First-principles data

The band of the rock of CH3 bonded to C (mixed with the rock of CH2 bonded to C and O; the 3rd highest in wavenumber of 3 such; one mode per cell) at the reacting site after the step O-H* + SiMe3(OEt) → O-SiMe2(OEt)* + CH4 on α-cristobalite SiO2(101) surface with 4.9 single silanol groups per nm² (A_cell = 1.6 nm²) was studied in rev-vdW-DF2 (remark: not checked against measurements; the product may have lower forms), where its infrared intensity I⊥ (per cell, field perpendicular to the surface plane) equals 2.5 km/mol.